1. CaAsO2I [P21/m]: r2SCAN shifted to the HSE06 gap + SOC energy at which direct absorption first reaches 1 per micrometre 4.24 eV, theoretical energy difference ΔE (absorption onset minus band gap) 0.66 eV, energy at which direct absorption first reaches 10 per micrometre 4.48 eV, optical absorption coefficient for vertical transitions at a wavelength of 589 nm 0.00 per μm, ideal PCE at 0.5 μm absorber thickness (direct transitions only) 0.0 %
2. K3BiPu2S6 [C2/m, monoclinic]: r2SCAN+rVV10 shifted to the HSE06 gap energy at which direct absorption first reaches 1 per micrometre 3.01 eV, theoretical energy difference ΔE (absorption onset minus band gap) 0.12 eV, energy at which direct absorption first reaches 10 per micrometre 4.33 eV, optical absorption coefficient for vertical transitions at a wavelength of 589 nm 0.00 per μm, ideal PCE at 0.5 μm absorber thickness (direct transitions only) 4.2 %
3. KLuP2S6 [P-1, triclinic]: r2SCAN shifted to the HSE06 gap energy at which direct absorption first reaches 1 per micrometre 3.77 eV, theoretical energy difference ΔE (absorption onset minus band gap) 0.14 eV, energy at which direct absorption first reaches 10 per micrometre 4.19 eV, optical absorption coefficient for vertical transitions at a wavelength of 589 nm 0.00 per μm, ideal PCE at 0.5 μm absorber thickness (direct transitions only) 0.4 %
4. Cu2FeSbO6 [P1, triclinic]: r2SCAN+U shifted to the HSE06 gap energy at which direct absorption first reaches 1 per micrometre 3.13 eV, theoretical energy difference ΔE (absorption onset minus band gap) 0.11 eV, energy at which direct absorption first reaches 10 per micrometre 3.14 eV, optical absorption coefficient for vertical transitions at a wavelength of 589 nm 0.00 per μm, ideal PCE at 0.5 μm absorber thickness (direct transitions only) 3.1 %
5. CdCON2H4Cl2 [P-1]: r2SCAN+rVV10 shifted to the HSE06 gap energy at which direct absorption first reaches 1 per micrometre 5.88 eV, theoretical energy difference ΔE (absorption onset minus band gap) 0.63 eV, energy at which direct absorption first reaches 10 per micrometre 6.55 eV, optical absorption coefficient for vertical transitions at a wavelength of 589 nm 0.00 per μm, ideal PCE at 0.5 μm absorber thickness (direct transitions only) 0.0 %
6. C12H24Cl2N4NiO18Sr2 [P-1, triclinic]: r2SCAN+U+rVV10 shifted to the HSE06 gap energy at which direct absorption first reaches 1 per micrometre 4.29 eV, theoretical energy difference ΔE (absorption onset minus band gap) 0.45 eV, energy at which direct absorption first reaches 10 per micrometre 4.60 eV, optical absorption coefficient for vertical transitions at a wavelength of 589 nm 0.00 per μm, ideal PCE at 0.5 μm absorber thickness (direct transitions only) 0.0 %
7. RbAcW2O8 [C2/m]: r2SCAN shifted to the HSE06 gap energy at which direct absorption first reaches 1 per micrometre 5.39 eV, theoretical energy difference ΔE (absorption onset minus band gap) 0.11 eV, energy at which direct absorption first reaches 10 per micrometre 5.57 eV, optical absorption coefficient for vertical transitions at a wavelength of 589 nm 0.00 per μm, ideal PCE at 0.5 μm absorber thickness (direct transitions only) 0.0 %
8. Ba3Dy4O9 [R32, rhombohedral]: r2SCAN shifted to the HSE06 gap (remark: 4f levels left out) energy at which direct absorption first reaches 1 per micrometre 4.87 eV, theoretical energy difference ΔE (absorption onset minus band gap) 0.16 eV, energy at which direct absorption first reaches 10 per micrometre 5.13 eV, optical absorption coefficient for vertical transitions at a wavelength of 589 nm 0.00 per μm, ideal PCE at 0.5 μm absorber thickness (direct transitions only) 0.0 %